Within PBEsol on r²SCAN+rVV10 geometries, a slab model of the orthorhombic Pca21 Hf0.5Zr0.5O2 (110) surface (free-standing, 8 cation layers) (polar axis c, Hf and Zr in alternate planes, with 1 × (O added as a peroxide) on each face per 37 Å² cell) (remark: not checked against measurements) is found to have a surface formation energy (mean of both faces, relative to the crystal and free O2 at 0 K) of 1.57 J/m², an E − E_ref (ref.: bulk monoclinic P21/c with isolated O2 at 0 K) of 507.0 meV per cation, an E_rel of the parent crystal (reference: bulk monoclinic P21/c) of 55.8 meV per cation, a ΔE per O added as peroxide (from bare film + O2, ΔE < 0 favourable) of -0.046 eV and a vacuum-level difference ΔE_vac between the two sides (absolute value) of 0.01 eV. Within PBEsol ΔSCF on r²SCAN+rVV10 geometries, a Cl atom (in Cl4Ta; bonded to Ta, and to Hf of the surface; one of 2 alike) of reacted TaCl5 (split into Cl4Ta (on Hf and O) and Cl (on Hf)) on pristine (001) facet of m-HfO2 (coverage 0.95 per nm²) (remark: not checked against measurements; the surface is metastable, as it has a lower form; other products may be lower) is found to have a Cl 2p3/2 core-level shift vs. the mean of the 5 Cl atoms bonded to Ta in gas-phase TaCl5 of -1.31 eV. Within one-shot HSE06 on r²SCAN+rVV10 orbitals and geometries, a substrate-free (11-20) slab of 8 cation planes cut from hexagonal La2O3 (space group P-3m1) (indexed on a 3.9 × 3.9 × 6.1 Å cell, with 4 H2O taken up on each face per 41 Å² cell) (remark: not checked against measurements; some molecules are loosely bound and turn easily; sensitive to the arrangement of H; the k-mesh can miss a band edge) is found to have an ionisation energy on the higher-vacuum-level side of 6.33 eV, an ionization energy (IE) on the side with the lower vacuum energy of 6.15 eV, an E_EA on the high-vacuum-level side of the film of 0.87 eV, a χ (surface with lower E_vac) of 0.68 eV and a calculated VBM–CBM gap (counting any surface states) of 5.47 eV. The removal of one surface atom as NO(g) on initially clean ZrN(100) with 2.4 nm⁻² of N replaced, each by 2 O (0.84 nm² cell) was studied in RPBE//r²SCAN+rVV10 (remark: not checked against measurements; a rebuilt layer, which a real surface needn't reach; an upper bound), where its removal energy at the easiest site found, with any ligands taken from the surface equals 7.23 eV. Within LDA on r²SCAN+rVV10 geometries, a free-standing (100) film of 6 cation layers cut from non-polar orthorhombic (Pbcn) ZrO2 (indexed on a 5.0 × 5.6 × 5.2 Å cell, in-plane lattice relaxed, with areas as cut, bare) (remark: not checked against measurements; the Pbcn crystal isn't quite a minimum; the film left that phase as it relaxed, and what it became depends on the search) is found to have a surface excess energy per unit area relative to the parent crystal, averaged over both sides of 1.074 J/m², a ΔE vs. bulk monoclinic (P21/c) of 523.2 meV per cation and a vacuum-level difference ΔE_vac between the two sides (absolute value) of 0.00 eV. the reaction SiHCl3* → SiHCl2* + Cl* on Ni/Si-terminated NiSi(111) precovered with 1.9 dmap per nm² (1.54 nm² cell, dmap: 1-dimethylamino-2-propoxide) was studied in optB88-vdW//rev-vdW-DF2 (remark: the same calculation in rev-vdW-DF2 missed its lab check on clean surfaces' barriers; the layer has a lower arrangement that the search missed; any barrier to entering the layer is left out; the saddle is mainly another motion than the bond's breaking), where its transition-state energy relative to the gas-phase reactant equals -0.15 eV. Dissolved In in AuAl2 (Fm-3m) (rich limits set by the pure elements or spontaneous vacancies, ignoring other compounds) was studied in PBEsol on r²SCAN geometries (remark: the same calculation in r2SCAN missed its lab check), where its equilibrium activation energy Q for diffusion via Al vacancies in the Au-rich limit, measured from its lowest-energy site equals 2.02 eV and its activation energy for Al-vacancy-mediated diffusion at equilibrium under Al-rich conditions, referenced to the most stable site equals 2.70 eV. an isolated W adatom at a close-packed step edge of Ir(100) was studied in transition-state theory on PBEsol with r²SCAN+rVV10's prefactor (remark: the same calculation in r2SCAN+rVV10 missed its lab check on barriers; the adatom is metastable, as it's lower once it enters or rearranges the surface), where its adatom jump rate per path on the terrace at 25 °C equals 5.3e-17 s⁻¹, its adatom jump rate per path on the terrace at 100 °C equals 3.1e-11 s⁻¹, its adatom jump rate per path on the terrace at 250 °C equals 0.00011 s⁻¹ and its adatom jump rate per path on the terrace at 400 °C equals 0.49 s⁻¹. Within DD-PBE0 on r²SCAN geometries, an extra Ag atom in organosilicate glass (SiCOH) with one methyl group to three Si (charge +2, Fermi level at mid-gap, mean over cells' lowest sites) (remark: not checked against measurements; the glass is a bond-switching model) is found to have an E_sol vs. isolated Ag atom of 2.28 eV. Within DFT (PBEsol), an ordered substitutional alloy with Te occupying 1/16 of the Si sites in Si (Fd-3m, no. 227) (neutral Si15Te cell of symmetry R3m, in shear on (111) along [11-2], other stresses relaxed) (remark: not checked against measurements; another distortion may set in much earlier; the structure may change to another form before the highest stress; the cell distorts with no load, and only one orientation of that was followed; a metastable form, as the cell has a lower one with no load; earlier instabilities weren't tested) is found to have a critical engineering shear strain at the stress peak of 37.4 % and an ideal shear strength change (τ_alloy − τ_host)/τ_host of -26.4 %. Ta on the Mg site (TaMg) in MgAl2O4 spinel was studied in HSE06 hybrid DFT (remark: spin-orbit coupling matters here, and is left out; less sure for a partly filled d or f shell; the host's gap may be too narrow), where its (1−/0) thermodynamic transition level above the valence band edge equals 6.78 eV and its (1−/0) thermodynamic transition level below the conduction band edge equals 0.41 eV. Within r²SCAN on HSE06 geometries, Si on the Al site next to Sc on the Al site (SiAl–ScAl) in AlN (charge 0, spin 1/2, about C1 symmetry, nucleus: Al with 4 N at 1.87 to 1.94 Å, 2.97 Å from the atom with the most spin) is found to have an e²qQ/h of ²⁷Al of -3.26 MHz and an integrated spin magnetization in the atom's Voronoi volume of 0.098 electrons. Interstitial N (N(i)) in alpha-Al2O3 (R-3c, no. 167) (net spin 2 μB at charge +1 and 1 μB at charge 0) was studied in HISS (remark: the same atoms are lower as another defect; such values missed their lab check), where its energy released on relaxing charge state +1 from the equilibrium geometry of charge state 0 to its own equals 1.69 eV and its energy released on relaxing charge state 0 from the equilibrium geometry of charge state +1 to its own equals 2.37 eV. the 4H polytype of SiC (P6₃mc) with manganese substituted for 2.78% of its silicon atoms (1.3×10²¹ dopants per cm³) (periodic array of neutral dopants, site beside 4 C (quasi-cubic), at the undoped r2SCAN lattice, site symmetry 3m, no spin-orbit coupling) was studied in HSE06 on r²SCAN geometries (remark: not checked against measurements; another form is close in energy, and other methods may prefer it), where its doping-induced valence-band-edge shift ΔE_v for the lowest split component (majority spin) equals -0.131 eV, its spectral weight w of the lowest-lying sublevel of the majority-spin valence-band edge equals 82 %, its doping-induced shift of the second-lowest level of the split valence band edge (majority spin) equals 1.734 eV and its majority-spin spectral weight of the second-lowest VBM sublevel equals 12 %. Within r2SCAN meta-GGA, Mg on Si's site next to Ti on Si's site in beta-Si3N4 (P63/m) (net spin 0 μB at charge -2 and 1 μB at charge -3) (remark: the pair isn't bound at some charges; this method missed its lab check) is found to have a (3−/2−) thermodynamic transition level above the valence band edge of 4.46 eV and a (3−/2−) thermodynamic transition level below the conduction band edge of 0.52 eV. Within HSE06 on r²SCAN+rVV10 geometries, ZrO2:Ti (Pca2₁, Ti on 12.5% of cation sites) ((001) film at +2% biaxial strain, one quasi-random Zr28Ti4O64 cell, uniform polarization reversal with the polar and spacer layers swapping roles) is found to have a calculated VBM–CBM gap (at the transition state) of 4.73 eV. Within r²SCAN ΔSCF, an O atom (bonded to 1 Al at 2.01 Å, 1 Ti at 2.03 Å and 2 Hf at 2.09 to 2.12 Å; 2.4 Å from the defect's centre; 1.5 Å into the monoclinic HfO2(001) from the electrode's outer plane) at interstitial H (1.8 Å into the monoclinic HfO2(001) from the electrode's outer plane) in a stack of m-HfO2(001) between two Ti3AlC(001) contacts (remark: atoms' shifts narrowly missed their lab check; one small model of the interface; the stack's own moments are left out) is found to have a ΔBE (O 1s, same atom, with defect minus without) of 0.31 eV. Within DD-PBE0 on HSE06 geometries, S on the O site next to P on the Si site (SO–PSi) in quartz (SiO2) (P3221, no. 154) (charge 0, spin 1/2, about C1 symmetry, nucleus: O with 1 P at 1.59 Å and 1 Si at 1.63 Å, 1.59 Å from the atom with the most spin) (remark: this charge is never the stable one) is found to have a ¹⁷O Fermi contact term of -18.0 MHz, a ¹⁷O anisotropic hfi parameter (A∥ − a)/2 of -2.25 MHz, a ¹⁷O quadrupole coupling constant of -7.78 MHz and an integrated spin magnetization in the atom's Voronoi volume of 0.013 electrons. Within HSE06 hybrid DFT, Zn on the Ga site next to Sn on the Ga site (ZnGa–SnGa) in beta-Ga2O3 (C2/m, no. 12) (charge +1, spin 1/2, on the Ga site with 4 O at a mean 1.84 Å and the Ga site with 6 O at a mean 2.00 Å, about Cs symmetry, nucleus: O with 1 Zn at 2.02 Å and 2 Ga at 2.05 Å, with the most spin) is found to have a p-projected spin magnetization within the atom's PAW sphere of 0.696 electrons. Within DD-PBE0 on r²SCAN+rVV10 geometries, (Mg, Ta) co-doped BaZrO3 perovskite (1 Mg and 2 Ta on Zr sites per 8 f.u.) (lowest arrangement found, stress-free, space group P4/mmm) (remark: not checked against measurements; its symmetry isn't settled) is found to have a calculated VBM–CBM gap of 4.76 eV. the first intermediate in the aqueous cleavage of the Si-Si bond of Si(OH)3-SiH2SiH3 (a cluster model of silicon) by HF (3 further explicit waters, etchant at 1 mol/L, associative path; at this point: adduct) was studied in B3LYP-D4/C-PCM, where its r(Si–Si_leaving) equals 2.353 angstrom, its Si-F bond length (entering group) equals 1.760 angstrom and its entering group–reaction centre–leaving group bond angle equals 89 °. The reaction SiH2(g) + CH3* → CH2(SiH3)* (insertion in a surface bond) at a surface Si atom on otherwise H-covered 2×1 surface of 3C-SiC(001) (a neighbouring Si bears H, 1.52 nm² cell) was studied in RPBE//r²SCAN+rVV10 (remark: not checked against measurements; a structure isn't fully relaxed), where its saddle-point energy relative to the separated reactants equals 0.68 eV. Within r2SCAN meta-GGA, vacancy-mediated migration of Cd in MoP (P-6m2, no. 187) (on Mo's site, paired with a vacancy of Mo) (remark: not checked against measurements; a structure wasn't relaxed in its final electronic state) is found to have an E_b(solute–vacancy), with E_b > 0 for attraction of 0.33 eV. Within r²SCAN+rVV10, HBr/m-WO3(001) (clean surface) (coverage 0.92 per nm², reacted: split into Br (on W) and H (on O), 1 Br-H bond opened) (remark: not checked against measurements; other products may be lower) is found to have an adsorption energy of the reacted state relative to the gas-phase molecule (negative if exothermic) of -0.76 eV.